Simulation summary

According to DFT (PBEsol), In2NP [P-4m2] has a K0 of 91 GPa.